Compound & Symmetry & Method & Volume [Å³ per atom] \\
\hline
BaMnZnF6 & P312 & MACE-MPA-0 (machine-learned potential) & 17.0 \\